DFT results

[r2SCAN+rVV10 on rescaled PBEsol geometries] titanium (P63/mmc), (0 1 -1 11) free surface, vicinal to (0001), no surface reconstruction (remark: not checked against measurements; run without spin, though a magnetic state lies lower): workfunction = 4.2 eV
[r2SCAN] iridium (Fm-3m), (111) cleavage with Fe replacing Ir atoms at the fracture plane, 3.91 Fe atoms/nm² (1 per 4 primitive surface cells), charge-neutral supercell, cleaved between atomic layers 2.22 Å apart, Fe on the relaxed cleavage surface: workfunction (of the face with Fe) = 5.4 eV
[r2SCAN] cobalt disilicide (Fm-3m), (111) cleavage with C replacing Si atoms at the fracture plane, fluorite prototype, 2.05 C/nm² or 1 per 4 primitive cells in the plane, uncharged cell, cleavage between planes with d = 1.53 Å, Si outermost on both fracture surfaces, C on the surface once the cleaved slab is relaxed (remark: r2SCAN probably overstates the clean faces' magnetism): workfunction (of the face with C) = 5.2 eV
[r2SCAN+rVV10 on rescaled PBEsol geometries] titanium mononitride (Fm-3m), (7 11 9) free surface, unreconstructed, vicinal to Ti-terminated (111), second-lowest-energy step-edge termination (PBEsol, midway chemical potentials), least-coordinated atom Ti with 2 neighbours, stoichiometric (remark: not checked against measurements; run without spin, though a magnetic state lies lower): workfunction = 4.3 eV
[LDA on rescaled PBEsol geometries] cobalt (Fm-3m), (553)-oriented surface, vicinal to (111), no surface reconstruction (remark: not checked against measurements): workfunction = 5.1 eV [experiment: Co (fcc, Fm-3m): work function 5 eV]